Calculated properties

Compound	Symmetry	Method	Total magnetic moment per atom [μB per atom]
Pb7Bi4Se13	C2/m	r²SCAN+rVV10	0.00